DFT results

Ir4Fe (space group R-3m) was studied in PBEsol, where its spin polarisation near the Fermi level equals -4.33 %.
Within PET-MAD-S 1.6 (machine-learned potential), AuZn5 (space group P-62m) (remark: without LO-TO splitting) is found to have a top optical phonon of 208 cm⁻¹.
Within r²SCAN, Sr₃MnO (space group Pm3̄m) is found to have a bulk modulus of 36 GPa.
In₃AlP₂Sb₂ (space group Amm2) ([100] axis strained uniaxially by +1%) was studied in r²SCAN, where its longest distance from P to its first shell of neighbours equals 2.614 Å and its mean transverse strain equals -0.264 %.
TiWMn (space group I4mm) (+2% (110) biaxial strain, out-of-plane dimension fixed) was studied in PBEsol, where its theoretical band gap equals 0.00 eV.
Within PBEsol, SnHg₃S₄ (space group P4̄3m) (+2% (001) biaxial strain, out-of-plane dimension fixed) is found to have an energy relative to the unstrained cell of 7.165 meV/atom and a mean in-plane stress, positive in tension of 2.033 GPa.
Within EAM (force field), Cu5Ag4 (space group I4/m) is found to have a volume of 14.7 Å³ per atom.
Pb₂Mg₂SSe₃ (space group P4mm) (under 6 GPa pressure) was studied in SevenNet-l3i5 (machine-learned potential), where its volume equals 22.8 Å³ per atom.
ZrTiMoN3 (space group I4mm) was studied in PBEsol, where its energy of formation equals -1.38 eV per atom.
orthorhombic CsPbBr₃ ([001] axis strained uniaxially by +1%) was studied in r²SCAN, where its energy relative to the unstrained cell equals 0.184 meV/atom and its uniaxial stress, positive in tension equals 0.177 GPa.
Within PBEsol, Mg2CrTaN4 (space group P2/m) is found to have a lattice constant a of 5.150 Å, a lattice constant b of 3.022 Å, a lattice constant c of 5.325 Å, a density of 7.146 g/cm³, a mean distance to the nearest neighbour of 2.108 Å and a β of the conventional cell of 108.8 °.
Within LDA, MoIrCuAl₅ (space group P3m1) is found to have a density of states within about 0.2 eV of the Fermi level of 0.565 states/eV per atom.